Calculated properties

Y2Cu3Ga6 [P-62m, no. 189]
functional: r2SCAN meta-GGA
resistivity times mean free path along worst axis: 25.3 ×10⁻¹⁶ Ω m²